DFT (PBEsol) run on ordered Mg0.5Hg0.5S (space group Pmc2_1), neutral S monovacancy (site 2 of 2), vs. pure elements, 32 atoms/cell finished: formation energy = 2.18 eV
DFT (PBEsol) run on WTi3O8 (space group Pmm2), neutral O vacancy (site 1 of 6), 24-atom cell, from the pure elements finished: formation energy = 3.50 eV
hybrid DFT (HSE06) run on Nb2Ru2Au (space group P4/mbm), neutral Nb-on-Au antisite, 30-atom cell, from the pure elements (remark: doubtful: it includes the strain energy of another functional's geometry) finished: formation energy = 0.65 eV
DFT (r2SCAN) run on Hg3S2F2 (space group I2_13), neutral Hg monovacancy, vs. pure elements, 28 atoms/cell (remark: doubtful: the cell, or its vacuum, may be too small for this result) finished: formation energy = 1.84 eV
DFT (LDA) run on CaSc2Zn9 (space group C2/m), neutral Zn-on-Sc antisite defect, vs. pure elements, 36 atoms/cell (remark: doubtful: it includes the strain energy of another functional's geometry) finished: formation energy = 1.53 eV
hybrid DFT (HSE06) run on Mo2CrRuN4 (space group P3m1), neutral Cr-on-Mo antisite defect (site 2 of 2), vs. pure elements, 32 atoms/cell (remark: doubtful: it includes the strain energy of another functional's geometry) finished: formation energy = 1.11 eV
hybrid DFT (HSE06) run on Zn2GeSiN4 (space group Pm), neutral Ge-on-Zn antisite defect (4-fold site), vs. pure elements, 32 atoms/cell (remark: doubtful: it includes the strain energy of another functional's geometry) finished: formation energy = 2.85 eV
DFT (LDA) run on Sn3Ge7Si2 (space group C2), neutral Ge monovacancy (site 6 of 6), vs. pure elements, 36 atoms/cell finished: formation energy = 2.31 eV
hybrid DFT (HSE06) run on Ge3Sb2Se2Te4 (space group Cm), neutral Se-on-Ge antisite defect (site 2 of 3), vs. pure elements, 33 atoms/cell (remark: doubtful: it includes the strain energy of another functional's geometry) finished: formation energy = 1.25 eV
r²SCAN+rVV10 run on Zr2TaSe5Te (space group P1), neutral Ta interstitial, vs. pure elements, 36 atoms/cell (remark: doubtful: it includes the strain energy of another functional's geometry) finished: formation energy = 0.47 eV
DFT (LDA) run on HfTiSe2Te2 (space group P-3m1), neutral Te vacancy, 54-atom cell, from the pure elements (remark: doubtful: it includes the strain energy of another functional's geometry) finished: formation energy = 2.91 eV
hybrid DFT (HSE06) run on CuZnCr4S8 (space group F222), neutral S interstitial, vs. pure elements, 28 atoms/cell (remark: doubtful: it includes the strain energy of another functional's geometry) finished: formation energy = 2.53 eV